First-principles data

DFT (r2SCAN) gives Ba2 Ir1 Pt1 Si2 [No. 36] a volume of 26.6 Å3/atom.
r2SCAN+rVV10 predicts that As7 Ca2 Li3 Rh9 [No. 174] has a volume of 15.8 Å3/atom.
r2SCAN+rVV10 predicts that zinc tin phosphide [No. 115] has a volume of 22.3 Å3/atom.
r2SCAN+rVV10 gives Cs1 I6 Rb1 Sn2 [No. 11] a volume of 44.4 Å3/atom.